Simulation summary

| Formula | Symmetry | Functional | Result |
|---|---|---|---|
| tetragonal CuAl2AsSe2 | #119 | DFT-r2SCAN | bulk modulus under hydrostatic loading 73.3 GPa |
| orthorhombic Hf4Fe3Ni | #47 | DFT-r2SCAN | density of states at the Fermi energy 0.48 per eV per atom |